Q: What does ωB97M-V/SMD//B3LYP-D4 give for the splitting of SiH(GeH3)2-GeH3 (model cluster for SiGe) at its Si–Ge bond by the HF2⁻ anion together with the NH4⁺ cation in aqueous medium (3 more waters included explicitly, 1 mol dm⁻³ etchant with its components already associated, proceeds associatively) (remark: this method missed its lab check; no saddle was found, so a constrained structure stands in for it)?
A: The ΔE(TS2, Si–Ge cleavage + H transfer) vs. separated reactants is 43.2 kJ/mol.

Q: What does hybrid DFT (HSE06) give for the N–N complex (NO–NO) in zircon-type hafnium silicate (charge -1, spin 1/2, about C1 symmetry, nucleus: Hf with 2 N at 2.03 to 2.24 Å and 6 O at 2.15 to 2.36 Å, 2.24 Å from the atom with the most spin) (remark: this charge is never the stable one)?
A: The net spin within the atom's Voronoi cell is -0.020 electrons, the Ns↑ − Ns↓ in the atom's PAW sphere is -0.001 electrons, the integrated p spin density inside the atomic PAW sphere is -0.001 electrons and the Nd↑ − Nd↓ in the atom's PAW sphere is -0.020 electrons.

Q: What does DFT (r2SCAN) give for N at the Σ11 (113)[1-10] symmetric tilt grain boundary in fcc Ag (one solute atom per 0.70 nm²) (remark: only its sign was checked against measurements)?
A: The effect of solute on work of separation, per solute atom, Rice-Wang (positive = cohesion-enhancing, negative = embrittling), ground-state solute site on either fracture surface is -0.13 eV and the change in work of separation per unit area (solute at its most stable site on either fracture surface) is -0.03 J/m².

Task: estimate the rev-vdW-DF2//r2SCAN+rVV10 result for the reaction O-Ni(acac)* + HCOOH → O-Ni(O2CH)* + Hacac (co-reactant's ligand exchange; following O-H* + Ni(acac)2 → O-Ni(acac)* + Hacac; the grafted Ni is bonded to one O and one OH of the surface) on α-cristobalite SiO2(101) with 4.9 single silanols per nm² (1.63 nm² cell) (remark: not checked against measurements).
Answer: E_ads before reaction (negative = bound) -1.12 eV, energy of the separated products relative to the separated reactants 0.70 eV, reaction energy at the most stable site found, from separated reactants to separated products 0.46 eV, ΔE_rxn from the separated reactants to the adsorbed products, prior to desorption -0.16 eV and energy cost of desorbing the gaseous product from the surface 0.86 eV

Task: estimate the ωB97M-V/C-PCM//B3LYP-D4 result for the aqueous cleavage of the Si-O bond of SiF3-OSiH3 (a cluster model of SiO2) by OH⁻ (2 further explicit waters, etchant at 1 mol/L, an alternative to the lowest path found, associative path) (remark: this method missed its lab check; rough, as a constrained structure stands in for a saddle).
Answer: activation free energy at 25 °C (largest rise from the reactants or any earlier minimum) 79.7 kJ/mol

Q: What does HISS give for a twofold-coordinated N with a dangling bond (bonded to two Si) near Si3N4/GaN interfaces on polar GaN faces (interface 2, GaN (000-1) (N face)/amorphous Si3N4, d = 2.5 Å into the Si3N4) (remark: one site in one model; the same calculation in HSE06 missed its lab check)?
A: The (+1/0) charge transition level above the VBM of GaN is 2.23 eV and the (0/-1) charge transition level above the VBM of GaN is 2.35 eV.

Q: What does rev-vdW-DF2 give for a single Sn atom adsorbed on monolayer MoSe2 (remark: the same calculation in r2SCAN+rVV10 missed its lab check on barriers)?
A: The hopping barrier along the easiest diffusion direction is 0.149 eV.

Task: estimate the CCSD(T) with measured sublimation enthalpies result for the reaction PtF6(g) + 3/2 (CH3)2NNH2(g) → Pt(s) + CH3NCH2(g) + HCN(g) + 1/2 N2(g) + 6 HF(g).
Answer: ΔH_298K for the reaction -10.61 eV

Q: What does hybrid DFT (HSE06) give for F on O's site next to Ga on Al's site in theta-Al2O3 [C2/m] (charge 0, spin 1/2, on the Al site with 4 O at a mean 1.77 Å and the O site with 3 Al at a mean 1.83 Å, about Cs symmetry, nucleus: O with 2 Al at 1.74 to 1.82 Å and 1 Ga at 1.87 Å, 1.87 Å from the atom with the most spin, mean of 2 alike) (remark: this charge is never the stable one)?
A: The isotropic part of the ¹⁷O hyperfine tensor is -105 MHz, the electron–nuclear dipolar coupling constant T for ¹⁷O (A∥ = A_iso + 2T) is -11.3 MHz, the eQV_zz/h at the ¹⁷O nucleus is 4.46 MHz, the EFG asymmetry parameter η is 0.43, the net spin within the atom's Voronoi cell is 0.073 electrons and the Ns↑ − Ns↓ in the atom's PAW sphere is 0.011 electrons.

Task: estimate the DFT (r2SCAN) result for an O atom (bonded to 4 Zn at 1.91 to 2.06 Å) in amorphous indium gallium zinc oxide with an atomic ratio of In:Ga:Zn = 1:1:4 (quenched, defect-free, sample ID 6) (remark: such values missed their lab check; a learned potential made the glass).
Answer: ¹⁷O quadrupolar coupling constant C_Q 1.75 MHz and EFG asymmetry parameter η 0.41

Task: estimate the ωB97M-V//r2SCAN+rVV10 result for the ligand transfer F* + AlCl(CH3)2 → Cl* + AlF(CH3)2, which hands Cl to a top La atom (originally bonded to 9 F; already with 1 Cl in place of as many F) on (0001) LaF3 surface (A = 1.33 nm² per surface cell) (remark: not checked against measurements; other bonds change too; the ligand ends on another atom).
Answer: reaction energy from the deepest bound state found to the separated products 1.92 eV

Q: What does rev-vdW-DF2//r2SCAN+rVV10 give for the reaction GaCl3(g) → GaCl2* + Cl* (dissociative adsorption; GaCl2 goes to the Sn atom and Cl to the Ge atom) at the two atoms of one dimer (bare Ge and bare Sn) on otherwise H-covered Ge(001)-2×1 (2.56 nm² cell) (remark: not checked against measurements)?
A: The E_ads before reaction (negative = bound) is -1.64 eV and the E(product, best site found) − E(separated reactants) is -1.65 eV.

Q: What does r2SCAN-D4/SMD//B3LYP-D4 give for the Ge–O cleavage reaction GeF3–OSi(OH)3 + HF + H3O⁺ in water (germanium silicate cluster model) (3 more waters included explicitly, 1 mol dm⁻³ etchant with its components already associated, proceeds associatively) (remark: this method missed its lab check)?
A: The Gibbs free energy change from the separated reactants to the fourth intermediate (an adduct) at 25 °C is -21.5 kJ/mol, the Gibbs free energy of the fifth transition state (Ge–O bond cleavage) relative to the separated reactants at 25 °C is 3.6 kJ/mol and the G_rel of the product complex (25 °C, reference: infinitely separated reactants) is -11.1 kJ/mol.

Task: estimate the DFT (r2SCAN) result for an O atom (bonded to 3 In and 1 Ga; 3.33 Å from the defect) at interstitial H (charge -1; as a hydroxyl; nearest metals Zn at 2.5 Å, Zn at 2.6 Å, Ga at 2.6 Å, Zn at 2.7 Å and Zn at 3.0 Å) in amorphous In-Ga-Zn oxide (In:Ga:Zn = 5:1:6) (remark: such values missed their lab check; a learned potential made the glass; it may ionize in a larger cell; metals trap two of the electrons, and in HSE06 such forms are almost never as stable as charge +1; includes a lasting rearrangement of the glass; the sign means little, as η is near 1).
Answer: ¹⁷O quadrupolar coupling constant C_Q 3.11 MHz and EFG asymmetry parameter η 0.91

Q: What does r2SCAN + T-matrix and Boltzmann transport give for interstitial Au in wurtzite AlN [P63mc] (charge +1, no free-carrier scattering, 1e20 defects/cm³, averaged over directions) (remark: this method missed its lab check on dopants that give free carriers; the defect's scattering is probably a little low; rough, as an atom is too loosely held to be harmonic)?
A: The κL (300 K, massless defect, IFC perturbation only) is 126 W/mK.

Task: estimate the hybrid DFT (HSE06) result for the Cu–Sc complex (Cu_i–Sc_Hf) in monoclinic hafnium oxide (spin magnetic moments of 0 and 1 μB in charge states +2 and +1, respectively) (remark: such energies were too low in their lab check).
Answer: Eem^vert (e⁻ capture, initial q = +2) 3.71 eV